DFT results

compound, symmetry, case, method, remark, result
reactant complex of the gas-phase abstraction Rh(Me-amd)(CO)2 + Br → Rh(CH3NC(CH2)NCH3)(CO)2 + HBr, -, "doublet; Me-amd: N,N'-dimethylacetamidinate", r²SCAN-D4//ωB97X-D3(BJ), not checked against measurements, ΔH(298 K) relative to separated reactants -151.4 kJ/mol
the reaction Ru(C6H6)(chd)* → Ru(cyclo[CCHCHCHCHCH])(chd)* + H* on Al-terminated RuAl(100) precovered with 6.2 CH3 per nm², -, "1.61 nm² cell, chd: 1,3-cyclohexadiene", optB88-vdW//rev-vdW-DF2, "the same calculation in rev-vdW-DF2 missed its lab check on clean surfaces' barriers; the barrier may be too high, as the path starts above the reactants' lowest state", "activation barrier relative to the adsorbed reactant 2.30 eV; transition-state level on the energy profile, with the gas-phase reactant as zero 1.31 eV"
single Re atom on free-standing monolayer 1H-WS2 with a V_WS6 vacancy complex (one W and its six S neighbours missing), -, "where it lands, in a periodic sheet of 74 atoms", HSE06+rVV10 on r²SCAN+rVV10 geometries, -, ε_HOMO relative to E_vac on the atom's side -6.01 eV; LUMO energy referenced to vacuum at the atom-bearing face -5.20 eV
rutile titanium(IV) oxide, P42/mnm, "Mg_{Ti}-Vac_{O} associate, charge -1, spin 1/2, about C1 symmetry, nucleus: Ti with 6 O at 1.97 to 2.05 Å, with the most spin", r²SCAN on HSE06 geometries, -, site spin magnetisation (Voronoi-cell integration) 0.509 electrons
third intermediate in the aqueous cleavage of the Si-N bond of Si(OH)3-NHSiH3 (a cluster model of silicon nitride) by F⁻, -, "4 further explicit waters, etchant at 1 mol/L, associative path; at this point: adduct", B3LYP-D4/C-PCM, -, d(Si–N) for the bond to the leaving group 2.089 angstrom; Si–F bond distance (new bond) 1.720 angstrom; bond angle between the newly attached and departing groups 171 deg
cubic gallium monoarsenide, -, "Si_{As}-Te_{As} associate, charge 0, Cs symmetry, local vibrational mode: the 3rd highest of 3, mainly a stretch of Ga-Si", r2SCAN, -, change in harmonic wavenumber when the defect's silicon-28 atom is replaced by silicon-30 -10.1 1/cm
α-cristobalite SiO2(101) surface with 4.9 single silanol groups per nm², -, "O atom (bonded to C and Nb; one of 5 alike) of intact adsorbed Nb(OEt)5, coverage 0.61 per nm²", HSE06 ΔSCF on r²SCAN+rVV10 geometries, not checked against measurements, core-level O 1s binding-energy shift (relative to O bonded to C and Nb in gaseous Nb(OEt)5) -0.22 eV
supported 3-atom Mg cluster on hydroxylated m-HfO2(-111) bearing 2.3 terminal and 2.3 bridging OH groups per square nanometre, -, "lowest form found, unreacted with the surface", r²SCAN+rVV10, this method missed its lab check, "average adatom–adatom binding energy per atom of the cluster, isolated-adatom reference (positive = attractive) 0.31 eV; energy per atom relative to the bulk metal 0.65 eV; per-atom atomisation energy of the adsorbed cluster into gas-phase atoms, leaving the clean slab 1.17 eV"